Computed values

At the r²SCAN+rVV10 level, a loss peak (mostly the O-H stretch of hydrogen-bonded OH bonded to Si) in the infrared difference spectrum (after less before, reacting groups only, field normal to the surface, 20 cm-1 line width) of the step O-SiHCl2* + H2O → O-SiHCl(OH)* + HCl (earlier: SiHCl3 binds at O-H and loses Cl as HCl) on SiO₂ (amorphous, surface OH: 4.1 nm⁻²) (1.5 nm² cell) (remark: not checked against measurements; one small patch, and a learned potential made the glass; the product may have lower forms) shows an IIR lost per cell (one line of equal height) of 18 km/mol.